DFT results

Within r²SCAN, LaMg3Pt2 (Immm) is found to have a La-5d N(E_F) per eV per La atom of 0.87, a La-4f N(E_F) per eV per La atom of 0.080 and a Pt-5d N(E_F) per eV per Pt atom of 0.12.

PTe₂V₂ (R3̄m, No. 166) was studied in r2SCAN+rVV10, where its V-3d N(E_F) per eV per V atom equals 0.70, its P-3p N(E_F) per eV per P atom equals 0.092, its Te-5s N(E_F) per eV per Te atom equals 0.004 and its Te-5p N(E_F) per eV per Te atom equals 0.22.

LaMg₆Zn₂ (P4/mmm, No. 123) was studied in r²SCAN, where its La-5d N(E_F) per eV per La atom equals 1.43, its La-4f N(E_F) per eV per La atom equals 0.11 and its Zn-3d N(E_F) per eV per Zn atom equals 0.008.

Within r²SCAN, Ca₂Ni₃Sn₂ (Pmma, No. 51) is found to have a Ca-3d N(E_F) per eV per Ca atom of 0.26, a Ni-3d N(E_F) per eV per Ni atom of 0.68, a Sn-5s N(E_F) per eV per Sn atom of 0.017 and a Sn-5p N(E_F) per eV per Sn atom of 0.48.